- SnGeSe4 (P-3m1), +3% shear strain between [0001] and [1-100]: r²SCAN+rVV10 DOS near EF (about ±0.4 eV) 0.201 states/eV per atom
- InGaO3 (No. 140), at 3 gigapascals: mBJ computed band gap Eg 2.1 eV [expt.: InGaO3 (β-Ga2O3 type, C2/m) at ambient pressure: band gap 3.3 eV (approximate)]
- MoBiF (No. 187): LDA DOS near EF (about ±0.2 eV) 0.812 states/eV per atom, spin polarisation in the vicinity of the Fermi level 50.18 %, maximum atom-resolved spin moment 1.335 μ_B
- CaPb3 (No. 221): SevenNet-0 (machine-learned potential) (remark: without LO-TO splitting) highest phonon wavenumber at q = 0 (without LO–TO splitting) 81 cm-1
- PbCdSTe (Pmm2): PBE ⟨vF⟩ 5.864 10⁵ m/s
- TaCl2Br2 (No. 8), at 3 gigapascals: PBE+D3(BJ) average volume per atom 24 A^3/atom
- In3AlAs4 (No. 8), +2% [100] uniaxial strain: PBE computed band gap Eg 0.0 eV
- ZrSiC2 (No. 156): PBEsol E_f 0.0 eV atom⁻¹
- TiTaSi2 (No. 187): r²SCAN+rVV10 DOS near EF (about ±0.2 eV) 0.407 states/eV per atom, ⟨vF⟩ 7.041 10⁵ m/s
- SnSi2Ge3 (No. 156), +0.5% biaxial strain parallel to (0001): optB88-vdW DOS near EF (about ±0.2 eV) 0.035 states/eV per atom
- Hf3Zr6V4Co (No. 194): PBE maximum atom-resolved spin moment 0.000 μ_B
- InAlPAs (No. 25): PBE longest As bond length in the first coordination shell 2.630 Å
- Mg4SSeTe2 (No. 111), -0.5% biaxial strain parallel to (001): SCAN computed minimum direct band gap 2.352 eV
- FeCoNi (No. 107): PBE density of states at the Fermi level 1.255 states/eV per atom, ⟨vF⟩ 2.408 10⁵ m/s, spin polarisation in the vicinity of the Fermi level -74.33 %, maximum atom-resolved spin moment 2.610 μ_B
- TlAlF4 (C2/c): HSE06@PBE computed band gap Eg 5.4 eV
- LiIn2Sn (No. 225): BLYP (remark: doubtful) ⟨vF⟩ 6.043 10⁵ m/s